Calculated properties

| formula | system | theory | remark | average absolute ¹⁷O quadrupole coupling constant C_Q for the 3 sites where O is bonded to 1 In and 2 Ga [MHz] | size of the quadrupole coupling C_Q of ¹⁷O (mean over the 4 sites where it's bonded to 1 In, 1 Ga and 1 Zn) [MHz] | size of the quadrupole coupling C_Q of ¹⁷O (mean over the 3 sites where it's bonded to 1 In, 1 Ga and 2 Zn) [MHz] |
|---|---|---|---|---|---|---|
| InGaZnO4 in a low-density amorphous state at 5.24 g/cm³ | O atom (of those within 4 Å) whose 1s level changes most at interstitial H (charge -1) | DFT-r2SCAN | such values missed their lab check; a learned potential made the glass; some sites aren't minima in HSE06; some sites include a lasting rearrangement of the glass; most sites probably have a lower form | 5.10 | 4.22 | 3.16 |